Computed values

bare monoclinic HfO2(001), F atom (bonded to C; F-C 1.43 Å; one of 2 alike) of intact adsorbed hexafluorobutadiene, coverage 0.95 per nm² / r²SCAN ΔSCF on r²SCAN+rVV10 geometries (remark: its lab check passed, but had no case like this; the surface is metastable, as it has a lower form; at best metastable, as a reacted form is lower; a bond of the surface opens) / core-level F 1s binding energy (from the vacuum level of the adsorbate-free surface, calibrated to one measured line): 691.36 eV
β-Si₃N₄(0001) surface with 6.0 F and 6.0 NH per nm², surface F atom (bonded to Al of the adsorbate; accepting an H bond from N; 1.5 Å above the adsorbate-free surface's top heavy atom) beside reacted AlEt3 (split into C4H10AlF (with F from the slab, on F) and C2H5 (on Si)), coverage = 0.67/nm2 / r²SCAN ΔSCF on r²SCAN+rVV10 geometries (remark: its lab check passed, but had no case like this; other products may be lower) / core-level F 1s binding energy (from the vacuum level of the adsorbate-free surface, calibrated to one measured line): 690.08 eV
GaN(0001), with OH on three in four of the top Ga atoms and H2O on the rest, F atom (in C5HF6O2, which has no bond to the surface; bonded to C; one of 6 alike) of reacted hexafluoroacetylacetone (enol) (split into C5HF6O2 (with no bond to the surface) and H (on O)), coverage 0.95 per nm² / HSE06 ΔSCF on r²SCAN+rVV10 geometries (remark: its lab check passed, but had no case like this; the slab has an unscreened polarization field; the surface is metastable, as it has a lower form; the slab's own field lowers the top's lines by roughly 0.2 eV against the substrate's; other products may be lower) / core-level F 1s binding energy (from the vacuum level of the adsorbate-free surface, calibrated to one measured line): 692.96 eV
bare wurtzite ZnO(10-10), F atom (in F5Mo; bonded to Mo, and to Zn of the surface; F-Mo 2.01 Å, F-surface Zn 1.94 Å) of reacted MoF6 (split into F5MoO (with O from the slab, on Zn) and F (on Zn)), coverage 0.75 per nm² / HSE06 ΔSCF on r²SCAN+rVV10 geometries (remark: its lab check passed, but had no case like this; other products may be lower) / core-level F 1s binding energy (from the vacuum level of the adsorbate-free surface, calibrated to one measured line): 690.88 eV
bare AlN(10-10), F atom (bonded to 2 Al of the surface) of reacted F2 (split into 2 × F (on Al)), coverage 1.08 per nm² / r²SCAN ΔSCF on r²SCAN+rVV10 geometries (remark: its lab check passed, but had no case like this; other products may be lower) / core-level F 1s binding energy (from the vacuum level of the adsorbate-free surface, calibrated to one measured line): 691.71 eV
surface-hydroxylated (0001) α-Al₂O₃ (areal density of bridging OH = 15.3 nm⁻²), F atom (in a molecule with no bond to the surface; bonded to Cl; accepting 2 H bonds from O; one of 2 alike) of intact adsorbed ClF3, coverage = 0.73/nm2 / r²SCAN ΔSCF on r²SCAN+rVV10 geometries (remark: its lab check passed, but had no case like this; less sure, as electrons probably drifted into a level that the hole pulls down) / core-level F 1s binding energy (from the vacuum level of the adsorbate-free surface, calibrated to one measured line): 689.36 eV